First-principles data

Calculations on a sheet of SnPb3S2Se2 with rSCAN (remark: doubtful: it includes the strain energy of another functional's geometry) yield an energy of mixing from Sn2SSe and Pb2SSe as such sheets of -1.053 meV/atom.